- GdWRu2 (Fm-3m): r²SCAN magnetization M 1.56 μB per atom
- cobalt(II) bromide (CoBr2) (Pnnm): r2SCAN+U+rVV10 volume per atom 23.9 Å3/atom
- RbTlO2 (R-3m): r²SCAN D_calc 7.95 g/cm^3, decomposition energy (negative if stable) -65 meV atom⁻¹, cohesive energy 3.25 eV/atom
- Ti4Ni3 (P6/mmm): r²SCAN magnetization M 0.00 μB per atom
- Ni9Ga (P4/m), ISPIN = 1: GGA-PBE D_calc 8.96 g/cm^3, cohesive energy 4.62 eV/atom, DOS at the Fermi level 2.48 per eV per atom
- KAgFe2Te4 (P2): r2SCAN+rVV10 D_calc 4.86 g/cm^3, cohesive energy 3.31 eV/atom
- Ca5Se4I2 (P-3m1): r2SCAN+rVV10 D_calc 3.97 g/cm^3, decomposition energy (negative if stable) 10 meV atom⁻¹, cohesive energy 4.45 eV/atom
- Ra2MgMoO6 (R-3m): r2SCAN+rVV10 D_calc 7.79 g/cm^3, decomposition energy (negative if stable) 20 meV atom⁻¹, cohesive energy 5.67 eV/atom
- TiBe (Pm-3m): GGA-PBE magnetization M 0.00 μB per atom
- RbNa3Pt2C4 (C2): r2SCAN+rVV10 G 22 GPa, E 57 GPa
- Cs2MgSiTe4 (I-42m): r2SCAN+rVV10 D_calc 4.62 g/cm^3, decomposition energy (negative if stable) 3 meV atom⁻¹, cohesive energy 3.18 eV/atom
- TlPrHgTe3 (P63mc): r2SCAN+rVV10 G 12 GPa, E 32 GPa
- GaSeI (P3m1): r2SCAN+rVV10 volume per atom 30.0 Å3/atom
- Sc2Pt3Ge2 (Pbam): r²SCAN magnetization M 0.00 μB per atom
- CeU2O7 (Imm2): r2SCAN+U magnetization M 0.20 μB per atom
- aluminum fluoride (AlF3) (P42/mnm): r²SCAN D_calc 3.38 g/cm^3, decomposition energy (negative if stable) 54 meV atom⁻¹, cohesive energy 5.37 eV/atom; vs experiment: AlF3 (R-3c): cohesive energy 510 kcal/mol (298 K); AlF3 (trigonal, R-3c): density 3.1 g/cm³